First-principles data

r2SCAN with semicore states run on amorphous mixed oxide of indium, gallium and zinc in the atomic proportions 1:2:1, In atom (bonded to 6 O at 2.11 to 2.32 Å), non-defective cell, melt-quench realization 6 (remark: such values missed their lab check, which had only other elements; a learned potential made the glass) finished: ¹¹⁵In quadrupolar coupling constant C_Q = -221 MHz
PBEsol on HSE06 geometries run on monoclinic HfO2 in P2_1/c, La_Hf–Ta_Hf complex, charge -1, spin 1/2, about C1 symmetry, nucleus: Ta with 7 O at 1.98 to 2.25 Å, part of the defect and with the most spin finished: spin-up minus spin-down electron count in the atom's Voronoi cell = 0.540 electrons
r2SCAN run on amorphous In-Ga mixed oxide with a molar In-to-Ga ratio of 1:5, Ga atom (bonded to 5 O; 3.76 Å from the defect) at interstitial H (charge +1; as a hydroxyl; nearest metals Ga at 2.3 Å, In at 2.6 Å, Ga at 2.7 Å, In at 2.9 Å and In at 2.9 Å) (remark: such values missed their lab check; a learned potential made the glass) finished: ⁷¹Ga C_Q = 21.8 MHz, η (EFG) = 0.59
HSE06 on r2SCAN geometries run on amorphous In-Ga mixed oxide with a molar In-to-Ga ratio of 2:1, Ga atom (bonded to 4 O; 2.08 Å from the defect) at an O vacancy (charge +2; the missing O was bonded to 2 In and 2 Ga; nearest metals In at 1.8 Å, Ga at 2.1 Å, In at 2.2 Å, Ga at 2.6 Å and Ga at 3.4 Å) (remark: such values missed their lab check; a learned potential made the glass; includes a lasting rearrangement of the glass; the sign means little, as η is near 1) finished: ⁷¹Ga C_Q = 21.9 MHz
r2SCAN+rVV10 run on bare Cu(100) surface, band of the antisymmetric deformation of CH3 bonded to N (3 modes per cell) at the reacting site after the step SiMe3(NMe2) → SiMe3* + NMe2*, simulation cell of 1.0 nm² (remark: such values missed their lab check in r2SCAN+rVV10; the product may have lower forms) finished: harmonic wavenumber of the lowest mode in the band = 1442 1/cm, harmonic vibrational frequency of the band's highest mode = 1482 1/cm
G0W0@ωB97X-D3(BJ)//ωB97X-D3(BJ) run on gaseous Mg(OH)(Me-amd), name: (N,N'-dimethylacetamidinato)(hydroxo)magnesium (remark: not checked against measurements) finished: EB of occupied level 8 (numbered from the HOMO, degenerate levels grouped) = 14.4 eV, EB of occupied level 9 (numbered from the HOMO, degenerate levels grouped) = 14.8 eV, EB of occupied level 10 (numbered from the HOMO, degenerate levels grouped) = 15.3 eV, EB of occupied level 11 (numbered from the HOMO, degenerate levels grouped) = 15.7 eV, EB of occupied level 12 (numbered from the HOMO, degenerate levels grouped) = 16.3 eV, EB of occupied level 13 (numbered from the HOMO, degenerate levels grouped) = 17.3 eV
r2SCAN run on amorphous Ga-Zn oxide (Ga:Zn = 1:1), O atom (bonded to 2 Ga and 2 Zn; 3.21 Å from the defect) at an O vacancy (charge 0; the missing O was bonded to 1 Ga and 3 Zn; nearest metals Zn at 1.6 Å, Zn at 1.6 Å, Zn at 1.9 Å, Ga at 2.2 Å and Ga at 3.2 Å) (remark: not checked against measurements; a learned potential made the glass; with the core hole its sign may differ) finished: O 1s binding energy shift without final-state effects, relative to the O average in the defect-free film = 0.24 eV, initial-state chemical shift of the O 1s XPS binding energy from the same atom's defect-free value = -0.23 eV
PBEsol on r2SCAN geometries run on AuAl2 in Fm-3m, vacancy-assisted Ta migration, Al-site substitutional–vacancy pair, vacancy also on the Al site (remark: not checked against measurements; activation energies built on it missed their lab check) finished: barrier to long-range 3D migration = 1.46 eV, E_saddle,max (solute hops) − E_min (solute–vacancy pair) = 1.46 eV
PBEsol on HSE06 geometries run on AlN, Ge_Al–V_N complex, charge -3, spin 1/2, about Cs symmetry, nucleus: Al with 4 N at 1.81 to 1.94 Å, 3.27 Å from the atom with the most spin, mean of 2 alike (remark: the isotropic part lacks core polarization) finished: isotropic hyperfine parameter a for ²⁷Al = -4.07 MHz, ²⁷Al dipolar hyperfine coupling b (A∥ = a_iso + 2b) = 0.24 MHz
LAK on r2SCAN geometries run on amorphous In-Ga mixed oxide with a molar In-to-Ga ratio of 1:2, O atom (bonded to 2 In and 1 Ga; 2.95 Å from the defect) at an O vacancy (charge 0; the missing O was bonded to 1 In and 2 Ga; nearest metals Ga at 1.5 Å, In at 1.5 Å, Ga at 2.5 Å, Ga at 3.3 Å and In at 3.4 Å) (remark: such values missed their lab check; a learned potential made the glass) finished: ¹⁷O quadrupolar coupling constant C_Q = 5.02 MHz
PBEsol run on monoclinic HfO2, space group P21/c, with Ti substituted on 12.5% of the cation sublattice, epitaxial constraint: polar phase (001), biaxial strain 0%, orientation of lowest energy for this phase, 1 SQS, Hf28Ti4O64 (remark: not checked against measurements) finished: energy above the polar Pca2_1 film = -60.5 meV per formula unit
ωB97M-V//ωB97X-D3(BJ) run on gaseous VCpF⁻, quintet, anion of: (cyclopentadienyl)fluorovanadium (remark: the triplet is spin-contaminated, so the true gap may differ much; a ground state's spin is unsure; the ion is at best metastable) finished: electronic energy of the triplet state with respect to the quintet state = -0.11 eV